{"compound": "rutile tin dioxide", "space_group": "No. 136", "system": "silver at the tin position (AgSn), global-minimum configuration found for each charge state", "method": "DFT-r2SCAN", "remark": "not checked against measurements", "relaxation volume (charge state -1, electron reservoir at the VBM) [Å³]": 4.1, "charge-state -1 relaxation volume, Fermi level pinned to the conduction band edge [Å³]": -4.5}